{"compound": "sapphire (Al₂O₃)", "system": "pair made of a magnesium-for-aluminum substitution and a nitrogen-for-oxygen substitution (Mg_Al–N_O), charge 0, spin 1, about C1 symmetry", "method": "DFT-HSE06", "spin population summed over all Al atoms [electrons]": 0.02, "spin population summed over all Mg atoms [electrons]": 0.02, "spin population summed over all N atoms [electrons]": 1.59, "spin population summed over all O atoms [electrons]": 0.37}